Within DFT-HSE06, orthorhombic MgAg<sub>2</sub>GeSe<sub>4</sub> in Ama2, orthorhombic is found to have a median optical transition energy of 5.897 eV and an energy per atom referenced to the I-4 atomic arrangement of 13.15 meV atom⁻¹.
Within LDA+U, tetragonal hafnium tantalum oxide HfTaO<sub>4</sub> in P-42<sub>1</sub>m, tetragonal is found to have an electronic density of states near the Fermi level (within about 0.4 eV) of 0.493 states/eV per atom.
hexagonal VSe (vanadium monoselenide) in P6<sub>3</sub>/mmc, hexagonal (ε<sub>biax</sub> = +2.4% in the (10-10) plane) was studied in MACE-MPA-0 (machine-learned potential) (remark: not the ground state), where its strain-induced change in total energy equals 3.048 meV atom⁻¹ and its mean in-plane stress (negative in compression) equals 1.247 GPa.
orthorhombic Ni-Cu compound Ni<sub>3</sub>Cu in Pmmn, orthorhombic was studied in MACE-MPA-0 (machine-learned potential), where its ΔE<sub>f</sub> equals 0.05 eV per atom.
hexagonal W-Ni compound WNi<sub>7</sub> in P-6m2, hexagonal was studied in DFT-PBEsol, where its ΔE<sub>f</sub> equals -0.04 eV per atom.
Within DFT (LDA), Li2IrBr2Cl4 in P-1 (+2% biaxial strain in the (001) plane, other dimensions held) is found to have an electronic density of states near the Fermi level (within about 0.2 eV) of 0.765 states/eV per atom.
LaAu4Al3 in P4/mmm was studied in DFT-r2SCAN, where its ΔE<sub>f</sub> equals -0.59 eV per atom.
RuCu3Ga5 in I-4m2 (at 10 GPa) was studied in WC (remark: doubtful), where its electronic density of states near the Fermi level (within about 0.2 eV) equals 0.406 states/eV per atom.
rhombohedral In<sub>3</sub>Al<sub>4</sub>As<sub>4</sub>Bi<sub>3</sub> in R3m, rhombohedral (under 1 GPa pressure) was studied in DFT-PBEsol, where its mean atomic volume equals 28.3 Å^3/atom.
Within DFT-r2SCAN, tetragonal Mg-Ta-Pt-Au compound MgTaPtAu in P4mm, tetragonal is found to have an electronic density of states near the Fermi level (within about 0.2 eV) of 0.523 states/eV per atom and an average Fermi velocity of 5.652 10⁵ m/s.
cubic La-Co-Zn compound LaCoZn<sub>3</sub> in Pm-3m, cubic (under 10 GPa pressure) was studied in DFT-PBEsol, where its calculated band gap equals 0.00 eV.
Within DFT-HSE06, rhombohedral CaLaBiZrO<sub>6</sub> in R3, rhombohedral is found to have a calculated direct band gap of 4.732 eV and a median optical transition energy of 9.113 eV.
monoclinic Co-Ag-Cu-Ni compound Co<sub>2</sub>Ag<sub>2</sub>CuNi in C2/m, monoclinic was studied in HSEsol, where its electronic density of states near the Fermi level (within about 0.4 eV) equals 0.273 states/eV per atom, its spin polarisation near the Fermi level equals -17.55 % and its largest local magnetic moment (spin contribution) equals 2.204 Bohr magnetons.
Ta3B4 in Immm was studied in DFT (LDA), where its electronic density of states near the Fermi level (within about 0.2 eV) equals 0.269 states/eV per atom.
Within DFT-PBEsol, t-zirconia is found to have a ρ of 6.145 g/cm3, an average nearest-neighbor distance ⟨d<sub>NN</sub>⟩ of 2.077 Å, a lattice parameter a of 3.587 Å, a lattice constant c of 5.176 Å and a shortest interatomic distance involving Zr of 2.077 Å. Experimentally, it has a density of 6.1 g/cm³ (tetragonal) and a = 5.11 Å (tetragonal, face-centred fluorite-type cell).
Within DFT-r2SCAN, orthorhombic silver tin thallium sulfide AgSnTlS<sub>3</sub> in Cmcm, orthorhombic (ε<sub>biax</sub> = -1.6% in the (001) plane) is found to have a d<sub>max</sub> from Sn to its first coordination shell of 3.004 Å and a lattice strain Δd/d<sub>0</sub> of the (001) planes of 0.911 %.
Within MACE-MPA-0 (machine-learned potential), tetragonal Na<sub>6</sub>GeSO<sub>8</sub> in I4<sub>1</sub>/amd, tetragonal (remark: without LO-TO splitting) is found to have a highest optical phonon frequency at Γ of 1058 1/cm.
rhombohedral La-Zn compound La<sub>4</sub>Zn<sub>3</sub> in R-3, rhombohedral was studied in HISS, where its calculated band gap equals 0.00 eV.
Within r²SCAN+SOC, CaCuFeP2 in I-4m2 (remark: not the ground state) is found to have an electronic density of states near the Fermi level (within about 0.2 eV) of 0.296 states/eV per atom, a largest local magnetic moment (spin contribution) of 2.102 Bohr magnetons and a maximum magnitude of the site-projected orbital moment of 0.048 Bohr magnetons.
Zr3Sc3Rh4In6 in Amm2 was studied in DFT-r2SCAN, where its lattice parameter a equals 6.666 Å, its b equals 12.88 Å, its lattice constant c equals 7.435 Å, its ρ equals 7.851 g/cm3, its average nearest-neighbor distance ⟨d<sub>NN</sub>⟩ equals 2.826 Å and its shortest Sc nearest-neighbour distance equals 2.774 Å.
Within DFT-r2SCAN, D019 Ti<sub>3</sub>Sn in P6<sub>3</sub>/mmc, hexagonal is found to have a lattice parameter a of 5.891 Å, a lattice constant c of 4.753 Å, a ρ of 6.099 g/cm3, an average nearest-neighbor distance ⟨d<sub>NN</sub>⟩ of 2.916 Å, a shortest Ti nearest-neighbour distance of 2.910 Å and a d<sub>max</sub> from Ti to its first coordination shell of 2.981 Å. When Ti3Sn (P63/mmc) is measured, a = 5.9 Å (Ni3Sn type) and the density is 6 g/cm³.
tetragonal Co<sub>9</sub>B<sub>2</sub>Ge<sub>4</sub> in I-42m, tetragonal was studied in DFT-PBEsol, where its magnetization M equals 0.28 μB per atom.
Within r²SCAN+rVV10, Ta5W3 in R32 (+2% uniaxial strain along [0001]) is found to have an electronic density of states near the Fermi level (within about 0.2 eV) of 1.013 states/eV per atom.
Within vdW-DF2, monoclinic zirconium chromium nitride Zr<sub>5</sub>CrN<sub>6</sub> in C2/m, monoclinic (remark: not the ground state) is found to have a magnetization M of 0.20 μB per atom.